Calculated properties

We ran MACE-MPA-0 (machine-learned potential) on Cd at the Ag position in hexagonal Ga2Li3Ag3 [P-6m2, hexagonal] (1 in 9) and found that its substitutional energy is 0.04 eV.
When Ta substituting for Mo in WMoO6 [P4cc] (1 in 4) is calculated with DFT (PBEsol) (remark: doubtful: the cells may differ in a second way, such as a distortion that only some of them made, so their differences needn't come from the stated change), the substitutional energy is -1.18 eV.
We ran DFT-LDA on In at the Sn position in Hf2CSn MAX phase [P63/mmc, hexagonal] (1 in 8) (remark: doubtful: it includes the strain energy of another functional's geometry) and found that its substitutional energy is 0.15 eV.
We ran DFT (PBEsol) on Nb at the W position (site 1 of 2) in trigonal WSiC2 [P3m1, trigonal] (1 in 8) and found that its substitutional energy is -0.76 eV.
We ran DFT (PBEsol) on Mg at the Ga position (site 2 of 3) in monoclinic Al4Ga3As7 [Cm, monoclinic] (1 in 9) (remark: doubtful: it includes the strain energy of another functional's geometry) and found that its substitutional energy is 0.50 eV.
When Al at the Ga position (site 3 of 4) in rhombohedral Ga6As5Sb [R3, rhombohedral] (1 in 12) is calculated with r2SCAN+D3(BJ) (remark: doubtful: it includes the strain energy of another functional's geometry), the substitutional energy is -0.31 eV.
We ran DFT (PBE) on N substituting for O (site 1 of 2) in MgSb2O6 [P42/mnm] (1 in 24) (remark: doubtful: it includes the strain energy of another functional's geometry) and found that its substitutional energy is 4.19 eV.
When P at the C position (site 4 of 4) in trigonal MoSi3C4 [P3m1, trigonal] (1 in 16) is calculated with rSCAN (remark: doubtful: it includes the strain energy of another functional's geometry), the substitutional energy is 1.50 eV.
When O at the N position in tetragonal Ti2CN [I41/amd, tetragonal] (1 in 8) is calculated with MACE-MPA-0 (machine-learned potential), the substitutional energy is -1.92 eV.
When Cd at the Mg position in orthorhombic HfMgB4 [Pmmm, orthorhombic] (1 in 4) is calculated with DFT (PBEsol), the substitutional energy is 2.32 eV.
We ran PET-OMat-S+D3(BJ) (machine-learned potential) on Ta at the W position in trigonal MoWS2Se2 [P3m1, trigonal] (1 in 4) and found that its substitutional energy is -0.81 eV.
We ran rev-vdW-DF2 on Pb at the Ga position (site 1 of 2) in defect chalcopyrite Ga2ZnTe4 (1 in 10) (remark: doubtful: it includes the strain energy of another functional's geometry) and found that its substitutional energy is 1.02 eV.
We ran DFT (PBEsol) on Al substituting for Cd in Li2CdPb [Fm-3m] (1 in 8) (remark: doubtful: it includes the strain energy of another functional's geometry) and found that its substitutional energy is 0.36 eV.
When Nb at the Mo position in a sheet of MoWO4 (1 in 6) is calculated with DFT (PBEsol), the substitutional energy is -1.26 eV.
We ran DFT (r2SCAN) on In substituting for Si in SnSiC2 [R3m] (1 in 7) (remark: doubtful: it includes the strain energy of another functional's geometry) and found that its substitutional energy is 2.27 eV.
We ran DFT (r2SCAN) on Ge substituting for Al in LaAlO3 [I4/mcm] (1 in 8) (remark: doubtful: it includes the strain energy of another functional's geometry) and found that its substitutional energy is 6.78 eV.
We ran PET-OMat-S+D3(BJ) (machine-learned potential) on Br substituting for Te (site 2 of 3) in Bi2Sb2Se3Te3 [R3m] (1 in 12) and found that its substitutional energy is -0.38 eV.
We ran DFT (PBEsol) on Ti substituting for Mo (site 1 of 2) in MoN [P63/mmc] (under -0.8% of biaxial strain in the (0001) plane, 1 in 16) and found that its substitutional energy is -3.11 eV.
When Se at the Cl position in monoclinic MnCl2 [C2/m, monoclinic] (1 in 24) is calculated with rVV10, the substitutional energy is 2.03 eV.
When Bi substituting for Sn in a sheet of SnSb2Te4 (under +1% of biaxial strain in its plane, 1 in 4) is calculated with MACE-MPA-0+D3(BJ) (machine-learned potential), the substitutional energy is 0.15 eV.
We ran PET-OMat-S (machine-learned potential) on Y at the Zr position in tetragonal ZrHfO4 [P-4m2, tetragonal] (1 in 4) and found that its substitutional energy is 2.05 eV.
When O at the N position in hexagonal NbHfN2 [P-6m2, hexagonal] (1 in 18) is calculated with SevenNet-0 (machine-learned potential), the substitutional energy is -0.72 eV.
When Cu at the Zn position in MoSi2-type ZnTi2 (1 in 9) is calculated with LAK (remark: doubtful: it includes the strain energy of another functional's geometry), the substitutional energy is 0.30 eV.
We ran DFT (PBEsol) on Cl substituting for Se (site 1 of 3) in Mg6S2Se3Te [P3m1] (1 in 12) and found that its substitutional energy is 0.99 eV.
When Sn substituting for Ga (site 2 of 3) in In2Ga3PAs4 [Cm] (1 in 9) is calculated with DFT (r2SCAN) (remark: doubtful), the substitutional energy is 1.18 eV.
We ran MACE-MPA-0 (machine-learned potential) on Pb substituting for In in InAlN2 [I-42d] (under +1.2% of biaxial strain in the (001) plane (on the ordered crystal's own axes), 1 in 8) and found that its substitutional energy is 1.79 eV.
When a substitutional Fe dopant in 3C-Ag (1 in 27) is calculated with PET-OMat-S (machine-learned potential), the substitutional energy is 1.32 eV.
When Ge substituting for N in AcN [P63mc] (1 in 24) is calculated with DFT (r2SCAN), the substitutional energy is 2.83 eV.
When In at the Ti position in trigonal TiHfS4 [P3m1, trigonal] (1 in 4) is calculated with rev-vdW-DF2, the substitutional energy is 3.63 eV.
We ran DFT-LDA on P at the Te position in hexagonal MoWS2Te2 [P-6m2, hexagonal] (1 in 8) (remark: doubtful: it includes the strain energy of another functional's geometry) and found that its substitutional energy is -0.08 eV.
When Ta at the Nb position in tetragonal NbTi2N3 [I4/mmm, tetragonal] (1 in 5) is calculated with DFT (PBEsol), the substitutional energy is 0.04 eV.
When Se at the N position (site 3 of 4) in monoclinic Si2GeN4 [P21/m, monoclinic] (1 in 16) is calculated with PBE+D2 (remark: doubtful: it includes the strain energy of another functional's geometry), the substitutional energy is 4.62 eV.